First-principles data

We ran r2SCAN+rVV10 on Cd-alloyed BaTiO$_{3}$ perovskite with 1 Cd on the Ba sublattice per 8 formula units (stress-free, space group Cm) (remark: not checked against measurements; functionals give different space groups) and found that its CN_eff(Cd) is 7, its maximum Cd displacement from the ideal position is 0.58 Å, its average Ti bond length is 1.947 Å, its shortest nearest-neighbour bond length at Ti sites is 1.818 Å, its CN_eff(Ti) is 5.2 and its maximum Ti displacement from the ideal position is 0.24 Å.
We ran RPBE//r2SCAN+rVV10 on the reaction La* + Cl* + H2(g) → LaH* + HCl(g) at a top La atom (originally bonded to 8 Cl) on (10$\bar{1}$0) surface of LaCl$_{3}$ (1.96 nm² cell) (remark: not checked against measurements) and found that its ligand-uptake reaction energy is 1.76 eV.